Computed values

Compound & Symmetry & System & Method & Remark & Result \\
\hline
hexagonal GeO₂ & - & Hᵢ-Hᵢ associate, charge 0, C2 symmetry, local vibrational mode: the 2nd highest of 5, a rattling of H2 mixed with its rotation, which is far from harmonic, in a phonon gap & HSE06 at r2SCAN's lattice & its lab check passed, but had no case like this & harmonic vibrational frequency 781 cm⁻¹ \\
amorphous SiO₂ surface carrying 4.1 × 10¹⁴ OH/cm² & - & band of the Si-O stretch of OH bonded to Si (the higher in wavenumber of 2 such; one mode per cell) at the reacting site after the step O-H* + O-Hf(OH)3* → (O)2Hf(OH)2* + H2O (earlier: HfCl4 binds at O-H and loses Cl as HCl, then H2O replaces the grafted group's Cl with OH, releasing HCl (three times)), 1.5 nm² per periodic cell & GGA-PBEsol & such values missed their lab check in r2SCAN+rVV10; one small patch, and a learned potential made the glass; the product may have lower forms & harmonic frequency 1060 cm⁻¹ \\
amorphous InGaZnO₄ surface carrying 6.9 × 10¹⁴ OH/cm² & - & loss peak (mostly the O-H stretch of hydrogen-bonded OH bonded to two Zn) in the infrared difference spectrum (after less before, reacting groups only, field normal to the surface, 20 cm-1 line width) of the step O-H* + O-AlCl2* → (O)2AlCl* + HCl (earlier: AlCl3 monomer binds at O-H and loses Cl as HCl), 1.2 nm² per periodic cell & r2SCAN+rVV10 & such values missed their lab check in r2SCAN+rVV10; one small patch, and a learned potential made the glass; other bonds also changed, which the equation doesn't show; the product may have lower forms & harmonic frequency 3659 cm⁻¹ \\
AlN & - & Si_Al-Li_Al associate, charge -1, C1 symmetry, local vibrational mode: the only one, mainly a stretch of N-Si & HSE06 at r2SCAN's lattice & may lie within the host's longitudinal optical band & harmonic vibrational frequency 937 cm⁻¹ \\
2H-WSe₂ & - & N_Se-N_Se associate, 2H polytype, at the measured lattice, charge 0, Cs symmetry, local vibrational mode: the 3rd highest of 8, shared by the defect's N and N & GGA-PBEsol & - & harmonic vibrational frequency 583 cm⁻¹ \\
clean Si(100)-p(2×2) with buckled dimers & - & band of the symmetric Hf-C stretch of CH bonded to two C and Hf (one mode per cell) at the reacting site after the step HfCp(NMe2)3 → Hf(C5H5)(NMe2)2* + NMe2*, 1.2 nm² per periodic cell & GGA-PBEsol & the product may have lower forms & harmonic frequency 309 cm⁻¹ \\
GaAs & - & Hᵢ-Se_As associate, charge 0, C3v symmetry, local vibrational mode: the 2nd highest of 2, a bend or wag of H across its bond to Ga, 2-fold degenerate & PBEsol at r2SCAN's lattice & - & harmonic vibrational frequency (64-site supercell, single k-point) 670 cm⁻¹ \\
bare (111)-oriented Rh & - & band of the bend of CH bonded to two C and Rh (the 2nd highest in wavenumber of 6 such; one mode per cell) at the reacting site after the step RuCp2 → Ru(C5H5)* + C5H5*, 1.0 nm² per periodic cell & rev-vdW-DF2 & such values missed their lab check in r2SCAN+rVV10; the product may have lower forms & harmonic frequency 1212 cm⁻¹ \\
orthorhombic HfO₂ & Pca2₁ & Si_Hf-N_O associate, charge -1, at a 4-fold site of O, C1 symmetry, local vibrational mode: the 3rd highest of 3 & PBEsol at r2SCAN's lattice & its lab check passed, but had no case like this; the structure may be metastable in r2SCAN; may lie within the host's longitudinal optical band & harmonic vibrational frequency 770 cm⁻¹ \\
bare (111)-oriented Pt & - & band of the symmetric Pt-O stretch of O bonded to three Pt (one mode per cell) at the reacting site after the step MoO2Cl2 → MoOCl2* + O*, 1.1 nm² per periodic cell & rev-vdW-DF2 & such values missed their lab check in r2SCAN+rVV10; the product may have lower forms & harmonic frequency 450 cm⁻¹ \\
dimerized 2×1 (100) surface of Si₀.₅Ge₀.₅ with one hydrogen atom chemisorbed on each dimer atom & - & band of the antisymmetric Si-C stretch of CH3 bonded to Si (mixed with the rock of CH3 bonded to Si; 2 modes per cell) at the reacting site after the step Si-H* + SiMe3(NMe2) → Si-SiMe3* + HNMe2, 1.2 nm² per periodic cell & GGA-PBEsol & one random arrangement of the alloy; the product may have lower forms & intensity-weighted harmonic frequency ΣI_iω_i/ΣI_i 671 cm⁻¹ \\
bare (111)-oriented Cu & - & band of the symmetric Mo-C stretch of C bonded to Mo and O (mixed with the skeletal bend at C bonded to Mo and O; one mode per cell) at the reacting site after the step Mo(CO)6 → Mo(CO)5* + CO*, 0.9 nm² per periodic cell & rev-vdW-DF2 & such values missed their lab check in r2SCAN+rVV10; the product may have lower forms & harmonic frequency 449 cm⁻¹ \\
bare (110)-oriented Mo & - & band of the antisymmetric Mo-O stretch of O bonded to three Mo (the higher in wavenumber of 2 such; one mode per cell) at the reacting site after the step OH* → O* + H* (earlier: OH is adsorbed alone), 1.1 nm² per periodic cell & GGA-PBEsol & such values missed their lab check in r2SCAN+rVV10; the product may have lower forms & harmonic frequency 411 cm⁻¹ \\
hydroxylated MgO(111), with 13.1 bridging OH per nm² & - & band of the O-H stretch of weakly hydrogen-bonded OH bonded to Hf and three Mg (the higher in wavenumber of 2 such; one mode per cell) at the reacting site after the step O-H* + Hf(NMe2)4 → O-Hf(NMe2)3* + HNMe2, 0.9 nm² cell & r2SCAN+rVV10 & such values missed their lab check in r2SCAN+rVV10; the product may have lower forms & harmonic frequency 3767 cm⁻¹; harmonic frequency with H replaced by D 2741 cm⁻¹ \\
bixbyite In₂O₃ & - & Ti_In-C_O associate, charge +2, C1 symmetry, local vibrational mode: the 2nd highest of 2, mainly a stretch of Ti-C & PBEsol at r2SCAN's lattice & its lab check passed, but had no case like this & harmonic vibrational frequency 677 cm⁻¹ \\
OH-terminated monoclinic ZrO₂(-111) (4.5 bridging OH nm⁻²) & - & band of the O-H stretch of hydrogen-bonded OH bonded to two Zr (one mode per cell) at the reacting site after the step O-H* + HfCl4 → O-HfCl3* + HCl, 1.3 nm² per periodic cell & rev-vdW-DF2 & such values missed their lab check in r2SCAN+rVV10; the product may have lower forms & harmonic frequency 3525 cm⁻¹ \\